Calculated properties

Within HSE06 on r2SCAN+rVV10 geometries, a bilayer of ZrSSe (S-Zr-Se from the bottom) on ZrSe2 in AbC AbC stacking (sites lettered from the bottom, anions in capitals, strained to a common lattice) (remark: not checked against measurements) is found to have a valence band maximum relative to the vacuum above (at Γ) of -6.167 eV, a share of the valence band maximum on layer 1 from the bottom of 99 %, a share of the valence band maximum on layer 2 from the bottom of 1 %, a conduction band minimum relative to the vacuum above (at M) of -5.099 eV, a share of the conduction band minimum on layer 1 from the bottom of 83 % and a share of the conduction band minimum on layer 2 from the bottom of 17 %.
a SnSSe (S-Sn-Se from the bottom) on GaSe bilayer with the GaSe layer on AbbA and the SnSSe layer on CaB sites (stacking listed bottom to top, anions in uppercase, layers strained to a common in-plane lattice constant) was studied in r2SCAN+rVV10 (remark: not checked against measurements), where its valence band maximum relative to the vacuum above (at 0.21 of the way from Γ to K) equals -5.726 eV, its share of the valence band maximum on layer 1 from the bottom equals 92 %, its share of the valence band maximum on layer 2 from the bottom equals 8 %, its conduction band minimum relative to the vacuum above (at M) equals -5.121 eV, its share of the conduction band minimum on layer 1 from the bottom equals 1 % and its share of the conduction band minimum on layer 2 from the bottom equals 99 %.
6-layer MoS₂ stacked AbA BcB CaC BcB CaC BcB from bottom to top (stacking sequence read from the bottom up, capital letters denote anions) was studied in optB86b-vdW (remark: not checked against measurements), where its valence band maximum relative to the vacuum above equals -5.456 eV and its conduction band minimum relative to the vacuum above equals -4.505 eV.
Within r2SCAN+rVV10, a parallel heterobilayer of CdCl₂ on GaSe with AbbA CaB stacking (stacking listed bottom to top, anions in uppercase, layers strained to a common in-plane lattice constant) (remark: not checked against measurements) is found to have a valence band maximum relative to the vacuum above (at 0.21 of the way from Γ to K) of -5.968 eV, a share of the valence band maximum on layer 1 from the bottom of 97 %, a share of the valence band maximum on layer 2 from the bottom of 3 %, a conduction band minimum relative to the vacuum above (at Γ) of -3.760 eV, a share of the conduction band minimum on layer 1 from the bottom of 55 % and a share of the conduction band minimum on layer 2 from the bottom of 45 %.
Within rev-vdW-DF2 with spin-orbit coupling, a bilayer of SnSSe (S-Sn-Se from the bottom) on ZrS2 in AbC AbC stacking (sites lettered from the bottom, anions in capitals, strained to a common lattice) (remark: not checked against measurements) is found to have a valence band maximum relative to the vacuum above (at Γ) of -5.868 eV, a share of the valence band maximum on layer 1 from the bottom of 0.00 %, a share of the valence band maximum on layer 2 from the bottom of 100 %, a conduction band minimum relative to the vacuum above (at M) of -5.320 eV, a share of the conduction band minimum on layer 1 from the bottom of 48 % and a share of the conduction band minimum on layer 2 from the bottom of 52 %.
Within rev-vdW-DF2, AbA BcB-stacked Janus bilayer MoSSe (S-Mo-Se/Se-Mo-S) (biaxial strain ε = -2%, site order: bottom to top, uppercase = anion) (remark: not checked against measurements) is found to have a valence band maximum relative to the vacuum above of -6.166 eV and a conduction band minimum relative to the vacuum above of -4.824 eV.
a bilayer of α-In2Se3-type In2Te3 (fourfold side up) on α-In2Se3-type In2Te3 (fourfold side down) in AbBcA BcAaB stacking (stacking sequence read from the bottom up, capital letters denote anions) was studied in DFT (LDA) (remark: not checked against measurements; a layer's own planes slip at some shifts, so it may keep its form only by symmetry), where its valence band maximum relative to the vacuum above equals -4.541 eV and its conduction band minimum relative to the vacuum above equals -4.222 eV.
a bilayer of GaSe-type GaInS2 (S-Ga-In-S from the bottom) on SnS2 in AbC BaaB stacking (stacking listed bottom to top, anions in uppercase, layers strained to a common in-plane lattice constant) was studied in HSE06 on r2SCAN+rVV10 geometries (remark: not checked against measurements), where its valence band maximum relative to the vacuum above (at 0.28 of the way from Γ to K) equals -7.124 eV, its share of the valence band maximum on layer 1 from the bottom equals 7 %, its share of the valence band maximum on layer 2 from the bottom equals 93 %, its conduction band minimum relative to the vacuum above (at M) equals -5.471 eV, its share of the conduction band minimum on layer 1 from the bottom equals 99 % and its share of the conduction band minimum on layer 2 from the bottom equals 1 %.
a bilayer of WSiGeN4 (N-Ge-N-W-N-Si-N from the bottom) on MoSi2N4 in AbBcBbA BcCaCcB stacking (stacking listed bottom to top, anions in uppercase, layers strained to a common in-plane lattice constant) was studied in HSE06 on r2SCAN+rVV10 geometries (remark: not checked against measurements), where its valence band maximum relative to the vacuum above (at Γ) equals -5.074 eV, its share of the valence band maximum on layer 1 from the bottom equals 97 %, its share of the valence band maximum on layer 2 from the bottom equals 3 %, its conduction band minimum relative to the vacuum above (at K) equals -2.967 eV, its share of the conduction band minimum on layer 1 from the bottom equals 0.00 % and its share of the conduction band minimum on layer 2 from the bottom equals 100 %.
a bilayer of MoSiGeN4 (N-Si-N-Mo-N-Ge-N from the bottom) in AbBcBbA BaAcAaB stacking (stacking sequence read from the bottom up, capital letters denote anions) was studied in optB86b-vdW (remark: not checked against measurements), where its valence band maximum relative to the vacuum above equals -5.900 eV and its conduction band minimum relative to the vacuum above equals -5.140 eV.
monolayer SiS (SnS type) (optimized from a polar starting geometry) was studied in DFT-r2SCAN (remark: not checked against measurements; another form is lower than the polar one), where its valence band maximum relative to the vacuum above equals -5.516 eV and its conduction band minimum relative to the vacuum above equals -3.877 eV.
monolayer HfOBr₂ (NbOI₂ type) (optimized from a polar starting geometry) was studied in DFT-r2SCAN (remark: not checked against measurements; it has no polar well), where its valence band maximum relative to the vacuum above equals -7.075 eV and its conduction band minimum relative to the vacuum above equals -4.348 eV.
a HfSSe (Se-Hf-S from the bottom) on GaSe bilayer with the GaSe layer on AbbA and the HfSSe layer on BaC sites (stacking listed bottom to top, anions in uppercase, layers strained to a common in-plane lattice constant) was studied in r2SCAN+rVV10 (remark: not checked against measurements), where its valence band maximum relative to the vacuum above (at 0.17 of the way from Γ to K) equals -5.926 eV, its share of the valence band maximum on layer 1 from the bottom equals 87 %, its share of the valence band maximum on layer 2 from the bottom equals 13 %, its conduction band minimum relative to the vacuum above (at M) equals -4.928 eV, its share of the conduction band minimum on layer 1 from the bottom equals 0.00 % and its share of the conduction band minimum on layer 2 from the bottom equals 100 %.
an antiparallel GaSe-type AlSe/ZrS₂ heterobilayer (AlSe on top) in AbC/BaaB stacking (stacking listed bottom to top, anions in uppercase, layers strained to a common in-plane lattice constant) was studied in r2SCAN+rVV10 (remark: not checked against measurements), where its valence band maximum relative to the vacuum above (at 0.28 of the way from Γ to K) equals -6.058 eV, its share of the valence band maximum on layer 1 from the bottom equals 8 %, its share of the valence band maximum on layer 2 from the bottom equals 92 %, its conduction band minimum relative to the vacuum above (at M) equals -5.213 eV, its share of the conduction band minimum on layer 1 from the bottom equals 100 % and its share of the conduction band minimum on layer 2 from the bottom equals 0.00 %.
Within DFT (LDA), a bilayer of α-In2Se3-type Ga2Te3 (fourfold side down) in AbBcA BaAcB stacking (sites lettered from the bottom, anions in capitals) (remark: not checked against measurements; rough, as the gap is nearly or fully closed; a layer's own planes slip at some shifts, so it may keep its form only by symmetry) is found to have a valence band maximum relative to the vacuum above of -5.249 eV and a conduction band minimum relative to the vacuum above of -5.378 eV.
Within optB86b-vdW, a 4-layer stack of GaS in AbbA BccB AbbA BaaB stacking (sites lettered from the bottom, anions in capitals) (remark: not checked against measurements) is found to have a valence band maximum relative to the vacuum above of -5.891 eV and a conduction band minimum relative to the vacuum above of -4.085 eV.